{"compound": "K2PtP2", "space_group": "Cmcm", "method": "DFT-r2SCAN", "density ρ [g/cm^3]": 3.99, "E_hull (compound itself excluded from the hull) [meV/atom]": 13, "E_coh [eV per atom]": 3.50}
{"compound": "Ba2P2TeO9", "space_group": "P-1", "method": "DFT-HSE06", "calculated bandgap energy [eV]": 5.17}
{"compound": "Mo2BTeSe4", "space_group": "P-3m1", "method": "r²SCAN+D4", "density ρ [g/cm^3]": 6.43}
{"compound": "YReB4", "space_group": "Pbam", "method": "DFT-r2SCAN", "E_form [eV per atom]": -0.64}
{"compound": "AuPF2", "space_group": "I-42d", "method": "r²SCAN+rVV10", "calculated bandgap energy [eV]": 1.82}
{"compound": "Hf2Pb", "space_group": "I4/mmm", "method": "DFT-PBEsol", "density ρ [g/cm^3]": 13.71, "density of states at the Fermi level [per eV per atom]": 0.59}
{"compound": "Sr3GaGeN2", "space_group": "P21/m", "method": "r²SCAN+rVV10, from the Fermi surface", "mean free-carrier plasma frequency ω_pl [eV]": 3.20}
{"compound": "Mg2CuZn3", "space_group": "P63/mmc", "method": "DFT-r2SCAN", "solar absorptance of a flat surface [%]": 24, "negative of the ratio of the real to the imaginary part of the permittivity at 300 nm": 1.51, "power reflection coefficient at 300 nm [%]": 71, "daylight transmittance at a film thickness of 10 nm [%]": 16, "ΔR between polarizations at 300 nm [points]": 0}
{"compound": "Hg5Cl4", "space_group": "C2/m", "method": "DFT-HSE06", "calculated direct gap E_g^dir [eV]": 2.79}
{"compound": "LaPt2Cd3", "space_group": "P6/mmm", "method": "DFT-r2SCAN", "net spin moment [μ_B/atom]": 0.00}
{"compound": "MoO3 (molybdenum trioxide)", "space_group": "P31m", "method": "DFT-r2SCAN", "density ρ [g/cm^3]": 3.89, "E_hull (compound itself excluded from the hull) [meV/atom]": 11, "E_coh [eV per atom]": 5.60, "observed": "MoO3 (orthorhombic, Pnma): cohesive energy 2136 kJ/mol (atomization energy at 0 K); MoO3 (rhombic, Pnma): density 4.7 g/cm³"}
{"compound": "Cs3CuGe4", "space_group": "Cmcm", "method": "DFT-r2SCAN", "net spin moment [μ_B/atom]": 0.00}
{"compound": "monoclinic aluminum niobate", "method": "DFT-r2SCAN", "E_form [eV per atom]": -3.04}
{"compound": "NiSbTe", "space_group": "P3m1", "method": "DFT-r2SCAN", "net spin moment [μ_B/atom]": 0.00}
{"compound": "NaZr2N3", "space_group": "Cm", "method": "DFT-HSE06", "calculated bandgap energy [eV]": 1.86}
{"compound": "BaGa2Se4", "space_group": "I422", "method": "DFT-HSE06", "calculated bandgap energy [eV]": 2.84}